Calculated properties

Within harmonic transition-state theory on RPBE//rev-vdW-DF2, breakdown of CH2NC already adsorbed on molybdenum (110) into CH2* and CN* is found to have a log₁₀ of the forward rate constant kf (s⁻¹) at 200 °C of 7.1, a log₁₀ of the forward rate constant kf (s⁻¹) at 300 °C of 8.2, a log₁₀ of the forward rate constant kf (s⁻¹) at 400 °C of 8.9 and a base-10 logarithm of the per-site reverse rate constant in s⁻¹ at 300 °C and unit coverages of -3.8.
Within B3LYP-D4/C-PCM, the aqueous cleavage of the Al-O bond of Al(OH)2(H2O)-OAl(OH)2(H2O) (a cluster model of Al2O3) by Cl⁻ (3 further explicit waters, etchant at 1 mol/L, a path on which the metal first binds the new group) (remark: this method missed its lab check; the metal has fewer neighbors than in many solids, so may react far more easily than its film; the metal may hold too few waters; ωB97M-V's barriers on metals are below measured ones; forms with a further bridge, which can be much lower, were left out) is found to have a G(top) − G(bottom) at 25 °C for the two points that set the ωB97M-V barrier of 54.9 kJ mol⁻¹.